Computed values

We ran hybrid DFT (HSE06) on a Br substitutional on O (Br_O) in CuO (space group P4₂/mmc, No. 131) (1 in every 16 substituted) (remark: doubtful: a missing or small moment may come from starting with too little spin, or none) and found that its substitution energy is 1.7 eV.

When Ba substituting for La in MgLaRhGe2 (space group I-4m2) (1 in 5) is calculated with optB88-vdW (remark: doubtful: it includes the strain energy of another functional's geometry), the substitution energy is 1.1 eV.